reaction IrF* → Ir* + F* on Al/Ir-terminated IrAl(110) precovered with 15.6 Al per nm², 1.02 nm² cell by optB88-vdW//rev-vdW-DF2 (remark: the same calculation in rev-vdW-DF2 missed its lab check on clean surfaces' barriers; no saddle, as the path falls straight to the products) → energy of the highest point on the proposed path relative to the adsorbed reactant 0.18 eV
the reaction TiCpCl3* → TiCl3* + (Cp)* on Al-terminated γ-TiAl(110) precovered with 3.7 CH3CH(CH2)CH3 per nm², 1.37 nm² cell by RPBE//rev-vdW-DF2 (remark: the surface itself rearranges; the layer rearranges into a higher form than its reference, and a lower one may exist; may include a further rebuilding of the surface; no saddle, and the path may rise further; the reactant is unbound in this method, so this means little) → energy of the highest point on the proposed path relative to the adsorbed reactant 3.60 eV
Al(CH$_{3}$)$_{2}$Cl* dissociation to Al(CH$_{3}$)$_{2}$* and Cl* on the Al/Ni-terminated NiAl(110) surface at a preadsorbed PF$_{3}$ coverage of 3.2 nm⁻², 0.94 nm² cell by optB88-vdW//rev-vdW-DF2 (remark: the same calculation in rev-vdW-DF2 missed its lab check on clean surfaces' barriers; it may split as it lands; no saddle was found on the path) → energy of the highest point on the proposed path relative to the adsorbed reactant 0.18 eV
reaction TiCpNCl3* → TiCpCl3* + N* on N/Ti-terminated TiN(100) by RPBE//rev-vdW-DF2 (remark: no saddle was found on the path) → energy of the highest point on the proposed path relative to the adsorbed reactant 2.90 eV
reaction Ir(C2H4)2(Cp)* → Ir(cyclo[CCHCHCHCH])(C2H4)2* + H* on Ir(111) by optB88-vdW//rev-vdW-DF2 (remark: the same calculation in rev-vdW-DF2 missed its lab check; the barrier may be too low, as DFT didn't follow the whole path; no saddle, as the path falls straight to the products) → energy of the highest point on the proposed path relative to the adsorbed reactant 0.18 eV
reaction Ni(CH2CHCH2)(Cp)* → Ni(CH2CHCH2)* + (Cp)* on Ni-terminated δ-Ni2Si(100) (axes b < a < c) precovered with 5.7 CH3 per nm², 1.05 nm² cell by rev-vdW-DF2 (remark: this method missed its lab check on clean surfaces' barriers; the layer rearranges into a higher form than its reference, and a lower one may exist; no saddle, and the path may rise further) → energy of the highest point on the proposed path relative to the adsorbed reactant 0.73 eV
dissociation of adsorbed Al(CH$_{3}$)$_{2}$Cl into adsorbed Al(CH$_{3}$)Cl and CH$_{3}$ on the Al-terminated (110) surface of D0₂₃ ZrAl$_{3}$ by optB88-vdW//rev-vdW-DF2 (remark: the same calculation in rev-vdW-DF2 missed its lab check; no saddle, as the path falls straight to the products; the top lies below the separated reactants or products) → energy of the highest point on the proposed path relative to the adsorbed reactant -0.06 eV, highest energy on the proposed pathway, relative to the vapor-phase reactant -1.48 eV